First-principles data

According to optB88-vdW, the ZrAuIn(110) surface (No. 216) (11.3 Å thick film) has an E_vac − EF of 4.3 eV.